Calculated properties

Formula & Symmetry & Method & Result & experiment \\
\hline
Magnéli phase tetravanadium heptoxide & - & hybrid DFT (HSE06) & computed smallest direct band-gap energy E$_g$,dir 0.97 eV & band gap = 0.15 eV \\
SrO$_3$ & Aea2, orthorhombic & hybrid DFT (HSE06) & computed smallest direct band-gap energy E$_g$,dir 4.48 eV; computed SOC-corrected band gap 4.48 eV & - \\
GdBi3Fe4O12 & Pm & hybrid DFT (HSE06) & computed smallest direct band-gap energy E$_g$,dir 3.19 eV & - \\
VLuO$_3$ perovskite & - & r²SCAN+U & computed smallest direct band-gap energy E$_g$,dir 1.05 eV; computed SOC-corrected band gap 1.03 eV & - \\
Zn$_2$CdTe$_3$ & Cc, monoclinic & hybrid DFT (HSE06) & computed smallest direct band-gap energy E$_g$,dir 2.00 eV; computed SOC-corrected band gap 1.70 eV & - \\
TiNa$_2$TeO$_6$ & R3, rhombohedral & r²SCANh & computed smallest direct band-gap energy E$_g$,dir 4.30 eV; computed SOC-corrected band gap 4.20 eV; ρ 4.30 g/cm^3; decomposition energy ΔE$_d$ (compound minus competing phases) -40 meV per atom & - \\
ZrSe$_2$S & P2$_1$/m, monoclinic & hybrid DFT (HSE06) & computed smallest direct band-gap energy E$_g$,dir 1.39 eV & - \\
silicon diselenide (SiSe$_2$) & P2$_1$/c, monoclinic & hybrid DFT (HSE06) & computed smallest direct band-gap energy E$_g$,dir 3.29 eV & - \\
CdMg$_2$Se$_3$ & Cmc2$_1$, orthorhombic & hybrid DFT (HSE06) & computed smallest direct band-gap energy E$_g$,dir 2.93 eV & - \\
SrHf(BO$_{3}$)$_{2}$ & R$\bar{3}$ & PBE0 & computed smallest direct band-gap energy E$_g$,dir 7.91 eV; computed SOC-corrected band gap 7.78 eV; ρ 5.23 g/cm^3; decomposition energy ΔE$_d$ (compound minus competing phases) -14 meV per atom & - \\
Sr2ScSbO6 & P21/c & hybrid DFT (HSE06) & computed smallest direct band-gap energy E$_g$,dir 5.79 eV & - \\
wurtzite GaN & P63mc & hybrid DFT (HSE06) & computed smallest direct band-gap energy E$_g$,dir 3.24 eV & band gap = 3.44 eV (wurtzite, 300 K) \\
Bi12RuO20 & I23 & hybrid DFT (HSE06) & computed smallest direct band-gap energy E$_g$,dir 2.06 eV; ρ 9.01 g/cm^3; decomposition energy ΔE$_d$ (compound minus competing phases) 46 meV per atom & - \\
GeSi$_3$O$_8$ & P3$_2$21, trigonal & DFT (r2SCAN) & computed smallest direct band-gap energy E$_g$,dir 5.80 eV & - \\
chalcopyrite ZnGeSb$_2$ & I$\bar{4}$2d, tetragonal & hybrid DFT (HSE06) & computed smallest direct band-gap energy E$_g$,dir 0.61 eV & - \\
Ga$_2$Ag$_2$TeS$_3$ & C2, monoclinic & DFT (r2SCAN) & computed smallest direct band-gap energy E$_g$,dir 1.33 eV & - \\